the gas-phase reaction Cu(acac)2 → Cu(CH3C(O)CHCO)(acac) + CH3, acac: acetylacetonate by ωB97M(2)//PBE0-D3(BJ) (remark: not checked against measurements) → reaction enthalpy at 298 K 265.3 kJ/mol
CH3F–MoSi2(110) adsorption system (tetragonal substrate, molybdenum/silicon surface termination) by rev-vdW-DF2 → shortest bond from adsorbate F to surface Mo 2.43 Å, C-H bond length within the adsorbate 1.10 Å, C-F bond length within the adsorbate 1.43 Å
NH2/NH-terminated amorphous Si3N4 (4.3 NH2/nm², 4.3 NH/nm²), reaction C5H9O2* + H* → C4H10 + CO2* at a full inhibitor layer of pivalic acid (bound by tBuCOOH + NH2* → C5H9O2* + NH3; 3.4 per nm²), surface cell area 1.16 nm² by optB88-vdW//r2SCAN+rVV10 (remark: r2SCAN+rVV10 missed its lab check on layers' densities and losses; a higher saddle may lie on the way; an unconfirmed saddle; its edge-sharing tetrahedra may be unusually reactive; one patch of a glass that a learned potential made; the product isn't quite the equation's; the saddle may be that of another motion; the slab has a lower form) → activation barrier 4.24 eV
α-quartz SiO2 (space group #154), Ba dopant on a Si site (Ba_{Si}) by HSE06 hybrid DFT (remark: the host's gap may be too narrow) → transition level above valence band (+1/-1) 2.75 eV, transition level below conduction band (+1/-1) 5.07 eV
isolated N⁰–Ir⁰ atom pair, lowest electronic state found, relative to the separated-atom limit by scalar-relativistic Hartree-Fock (remark: not checked against measurements) → interaction energy (0.2 Å apart) 8443.8 eV, interaction energy (0.25 Å apart) 5191.7 eV, interaction energy (0.3 Å apart) 3384.4 eV, interaction energy (0.35 Å apart) 2267.6 eV, interaction energy (0.4 Å apart) 1566.4 eV, interaction energy (0.45 Å apart) 1115.8 eV
Nb (space group Im-3m), free-standing 0.23 nm thick (110) film, 1 atomic layer, 300 K, current along [001] by r2SCAN meta-GGA (remark: not checked against measurements) → ballistic conductance per width 7.94 G₀/nm, ballistic conductance per cross-sectional area 2.62 ×10¹⁵ S/m², ratio to the bulk's ballistic conductance per area 1.37, ratio to the bulk's conductivity (at the same constant relaxation time) 1.56
the reaction Mo((CH3)3CN)2(N(CH3)2)2* → Mo((CH3)3CN)(N(CH3)2)2* + (CH3)3CN* on Mo(110) precovered with 3.4 N(CH3)2 per nm², 1.75 nm² cell by harmonic transition-state theory on rev-vdW-DF2 (remark: this method missed its lab check on clean surfaces' barriers; may be too fast, as any rise to the separated fragments isn't counted) → log10 of the forward rate constant in s⁻¹ (200 °C) -7.9, log10 of the forward rate constant in s⁻¹ (300 °C) -5.7, log10 of the forward rate constant in s⁻¹ (400 °C) -4.1, log10 of the reaction probability per collision from the gas (300 °C, if the layer doesn't block it) -20.6
isolated Cu⁰–Ir⁰ atom pair, lowest state found, a positive value means Ir is the positive end of the dipole by scalar-relativistic r2SCAN → dipole moment (0.8 Å apart) 3.17 D, dipole moment (0.9 Å apart) 3.00 D, dipole moment (1 Å apart) 2.64 D, dipole moment (1.1 Å apart) 2.16 D, dipole moment (1.2 Å apart) 1.66 D, dipole moment (1.3 Å apart) 1.18 D
gas-phase dissociation BCl2(Me-amd) → BCl(Me-amd) + Cl, Me-amd: N,N'-dimethylacetamidinato by ωB97M-V//ωB97X-D3(BJ) (remark: not checked against measurements) → bond dissociation energy at 0 K 4.50 eV
amorphous HfO2 film surface with an areal OH density of 6.7/nm², reaction HfCp(OMe)3 → Hf(C5H5)(OMe)2* + OMe* (HfCp(OMe)3 = (cyclopentadienyl)trimethoxohafnium), surface cell area 1.19 nm² by optB88-vdW//r2SCAN+rVV10 (remark: r2SCAN+rVV10 missed its lab check on barriers; a lower path may exist; one patch of a glass that a learned potential made) → activation barrier (from the adsorbed state) 1.34 eV, transition-state energy (relative to the separated reactants) -1.32 eV
splitting of CH2NH2* into co-products CH2* and NH2* on the (111) face of rhodium by r2SCAN+rVV10//rev-vdW-DF2 (remark: not checked against measurements; the slab's lower magnetic state isn't used) → reaction energy (each species adsorbed separately) -0.06 eV
the gas-phase abstraction InF3 + H → InF2 + HF by ωB97M-V//ωB97X-D3(BJ) (remark: this method missed its lab check on activation energies) → activation enthalpy at 298 K (from separated reactants, doublet path) -1.9 kJ/mol
a-InGaZnO (In:Ga:Zn = 4:1:1), Ga atom (bonded to 5 O at 1.86 to 2.13 Å) (the higher in coupling of 2 such), sample 4, generated by quenching, no defect introduced by r2SCAN meta-GGA (remark: such values missed their lab check; a learned potential made the glass; the sign means little, as η is near 1) → quadrupole coupling C_Q of ⁷¹Ga 9.1 MHz, field-gradient asymmetry η 0.91
surface step CuI* + B* → Cu* + BI* on the Cu(111) surface by harmonic transition-state theory on rev-vdW-DF2 (remark: this method missed its lab check on barriers; the saddle is only one stage's, and another may be higher; a lower minimum lies just before the saddle; DFT didn't follow the whole path) → log10 of the forward rate constant in s⁻¹ (200 °C, per site at unit coverages) 13.0, log10 of the forward rate constant in s⁻¹ (300 °C, per site at unit coverages) 13.1, log10 of the forward rate constant in s⁻¹ (400 °C, per site at unit coverages) 13.1
zinc blende GaN, stress-free by r2SCAN+rVV10 → volume per cation site 22.62 Å³
surface-hydroxylated anatase TiO2(001) (4.7 OH_t/nm²), surface O atom (bonded to 2 Ti, and to Ti of the adsorbate; 1.2 Å below the adsorbate-free surface's top heavy atom) beside the adsorbed product of the step O-H* + O-Ti(NMe2)3* → (O)2Ti(NMe2)2* + HNMe2 (earlier: Ti(NMe2)4 binds at O-H and loses NMe2 as HNMe2), adsorbate coverage of 0.78 per nm² by r2SCAN ΔSCF on r2SCAN+rVV10 geometries (remark: its lab check passed, but had no case like this; the real surface's full reconstruction is left out; the product may have lower forms) → core-level O 1s binding energy (from the vacuum level of the adsorbate-free surface, calibrated to one measured line) 534.97 eV, core-level O 1s binding-energy shift (relative to the substrate's own line) -0.68 eV, initial-state part of the O 1s shift (relative to the substrate's own line) -0.69 eV, final-state (screening) part of the O 1s shift (relative to the substrate's own line) 0.01 eV
cubic BAs (space group F-43m), S on As's site by DD-RSH-CAM → distance from the S atom to its nearest neighbour, B (charge 0) 1.95 Å, displacement of the S atom from the lattice site (charge 0) 0.13 Å
mono-Cl-terminated Si(100)-(2×1) (one Cl bonded to each dimer atom), etch step (*Si)2(*SiCl)GeCl + HCl(g) → (*Si)2GeCl2 + *SiHCl (HCl breaking the Ge-Si dimer bond; Ge in place of the reacting Si atom), 1.18 nm² supercell by HSE06-D3(BJ)//r2SCAN+rVV10 (remark: not checked against measurements) → adsorption energy before reaction (negative if bound) -0.20 eV, reaction energy (from the separated reactants to the product) 0.28 eV
Ge–O bond cleavage in Ge(OH)3-OGe(OH)3 (a cluster model of GeO2) by NH3 in aqueous solution, microsolvated by 3 extra waters, 1 mol/L etchant, associative route by r2SCAN-D4/SMD//B3LYP-D4 (remark: this method missed its lab check) → Gibbs energy barrier at 25 °C (largest rise from the reactants or any minimum reached first) 43.7 kJ/mol, log10 of the Eyring rate per bond in s⁻¹ (25 °C, 1 mol/L of etchant) 5.1
Ir (space group #225), F interstitial (F_{i}) by RPBE (remark: not checked against measurements; may not be converged with the cell's size) → formation energy relative to that of F's most stable site 2.50 eV
W (space group #229), sheared along [1-11] on (110), cell otherwise free to relax by RPBE → true shear stress (at 1.4% shear strain) 2.14 GPa, true shear stress (at 3.5% shear strain) 5.22 GPa, true shear stress (at 7% shear strain) 9.89 GPa, true shear stress (at 10.5% shear strain) 13.6 GPa, true shear stress (at 14% shear strain) 16.2 GPa, true shear stress (at 17.5% shear strain) 16.9 GPa
gas-phase reaction Ti(CH3CH(CH3)O)4 → TiH(CH3CH(CH3)O)3 + CH3C(CH3)O by ωB97M-V//PBE0-D3(BJ) (remark: not checked against measurements) → reaction enthalpy at 298 K 193.8 kJ/mol
gas-phase abstraction Ir(MeCp)(cod) + CH3 → Ir(cyclo[C(CH2)CHCHCHCH])(cod) + CH4, cod: 1,5-cyclooctadiene by PBE0-D3(BJ)//ωB97X-D3(BJ) (remark: the same calculation in ωB97M-V missed its lab check on transition metals' reaction enthalpies) → reaction enthalpy at 298 K -57.6 kJ/mol
ordered In0.125Al0.875N (space group #8), Mo dopant on an Al site (Mo_{Al}), alloy with ordered site occupancy, 4b crystallographic site with 4 adjacent nitrogen atoms, 1.90 Å away on average by r2SCAN meta-GGA (remark: this charge state isn't settled) → Bader charge of the Mo atom (defect charge 0) 1.49 e